Computed values

With DFT (LDA), we obtain for cubic Zr3InB in Pm-3m a density of states within about 0.2 eV of the Fermi level of 0.618 states/eV per atom. With DFT-HSE06, we obtain for orthorhombic RuPt in Pmma a density of states within about 0.2 eV of the Fermi level of 1.015 states/eV per atom and a mean Fermi velocity of 3.803 10⁵ m/s.